First-principles data

At the r²SCAN with the coupling to phonons level, Zr₄Ta₂C₅ (C2/m) shows a Sommerfeld constant γ from r2SCAN of 8.68 mJ/(mol K²).